Calculated properties

When the pre-reaction complex of the gas-phase oxidative addition Mo(CO)5 + HBr → MoHBr(CO)5 (singlet spin state) is calculated with ωB97X-D3(BJ), the Br–H separation for the bond that undergoes scission in the reaction is 1.43 angstrom, the bromine-hydrogen bond order from Mayer analysis for the bond that the reaction breaks is 0.95, the Mo-Br bond distance (bond that forms during the reaction) is 2.72 angstrom, the Mayer bond index of the Mo-Br bond that the reaction creates is 0.39, the Mo-H bond distance (bond that forms during the reaction) is 3.36 angstrom and the Mayer bond index of the Mo-H bond that the reaction creates is 0.00.